Simulation summary

B2 CoAl (space group Pm-3m) by LDA → DOS near EF (about ±0.4 eV) 0.486 states/eV per atom
ScHf2Co4Si4 (space group No. 12), Zr atom occupying a Hf lattice site, 1 in 6 by r2SCAN → DOS near EF (about ±0.4 eV) 0.599 states/eV per atom
NbCr (space group No. 221), neutral Cr monovacancy, 32-atom cell by r2SCAN-L → DOS near EF (about ±0.4 eV) 1.114 states/eV per atom
W3VS7Se (space group No. 6), neutral S monovacancy (site 4 of 7), 24-atom cell by rVV10 → DOS near EF (about ±0.4 eV) 0.407 states/eV per atom
Ca3Ir2B (space group No. 15) by HISS → DOS near EF (about ±0.4 eV) 0.358 states/eV per atom
CaPt4Ag (space group F-43m), neutral H interstitial, 24-atom cell by BLYP → DOS near EF (about ±0.4 eV) 0.530 states/eV per atom
Sc2TiNi9 (space group No. 123) by r2SCAN+rVV10 → DOS near EF (about ±0.4 eV) 0.833 states/eV per atom
Co2ZnGe (space group P4/mmm) by AM05 → DOS near EF (about ±0.4 eV) 0.608 states/eV per atom
Rb2PdAgF6 (space group No. 139), neutral Ag self-interstitial, 30-atom cell by HSE03 (remark: doubtful: the run may have ended in a false, metastable or unconverged electronic or spin state) → DOS near EF (about ±0.4 eV) 0.122 states/eV per atom
W2Mo13 (space group No. 2), neutral Mo monovacancy (site 6 of 7), 30-atom cell by r2SCAN+SOC → DOS near EF (about ±0.4 eV) 0.596 states/eV per atom
Ca3Pd2Ag (space group P4/mmm), neutral Ag vacancy, 24-atom cell by PBEsol → DOS near EF (about ±0.4 eV) 0.413 states/eV per atom
Ca3Sn (space group P63/m), neutral Sn vacancy, 24-atom cell by PBEsol → DOS near EF (about ±0.4 eV) 0.694 states/eV per atom
Ca3Au4Zn2In2 (space group No. 164), neutral In-on-Au antisite defect (8-fold site), 33-atom cell by r2SCAN → DOS near EF (about ±0.4 eV) 0.457 states/eV per atom
CaCo2Ga3 (space group No. 63), Cd atom occupying a Ga lattice site (9-fold site), 1 in 12 by HSE06 → DOS near EF (about ±0.4 eV) 0.415 states/eV per atom
RuCo2PtAl4 (space group No. 65), neutral Pt-on-Ru antisite defect, 32-atom cell by HSEsol → DOS near EF (about ±0.4 eV) 0.204 states/eV per atom, degree of spin polarisation around EF 22.94 %, net spin magnetic moment per cell 4.806 μ_B, largest atomic spin magnetic moment 1.183 μ_B
CaPt4Ge2 (space group No. 136), neutral H in an interstitial position, 28-atom cell by rev-vdW-DF2 → DOS near EF (about ±0.4 eV) 0.406 states/eV per atom
TiPtSi2 (space group No. 31), Ga atom occupying a Si lattice site (next to 4 Pt, 3 Si and 3 Ti), 1 in 16 by HSE06 → DOS near EF (about ±0.4 eV) 0.321 states/eV per atom
CuAuLi8 (space group No. 88) by r2SCAN+SOC → DOS near EF (about ±0.4 eV) 0.338 states/eV per atom, ΔE_mix vs. I4/m AuLi4 and I4/m CuLi4 0.412 meV atom⁻¹
Mg4PtSn (space group R-3m) by r2SCAN+SOC → DOS near EF (about ±0.4 eV) 0.387 states/eV per atom
β1-Cu3Al, Zr atom occupying a Cu lattice site (next to 8 Cu), 1 in 24 by PBEsol → DOS near EF (about ±0.4 eV) 0.387 states/eV per atom
Zr3PtNi2Zn3 (space group No. 157), neutral Zr monovacancy, 27-atom cell by HISS → DOS near EF (about ±0.4 eV) 0.509 states/eV per atom
α′-Ag3In (space group No. 221), Cr atom occupying an Ag lattice site, 1 in 24 by r2SCAN (remark: doubtful) → DOS near EF (about ±0.4 eV) 0.322 states/eV per atom, net spin magnetic moment per cell 3.867 μ_B
Ca2Cu4Si3P (space group No. 99), neutral Si monovacancy (site 1 of 3), 30-atom cell by PBEsol → DOS near EF (about ±0.4 eV) 0.289 states/eV per atom
Fe3Ni (space group No. 139), Cu atom occupying a Fe lattice site (site 1 of 2), 1 in 27 by PBEsol → DOS near EF (about ±0.4 eV) 1.269 states/eV per atom, degree of spin polarisation around EF -12.24 %, net spin magnetic moment per cell 67.33 μ_B, largest atomic spin magnetic moment 2.498 μ_B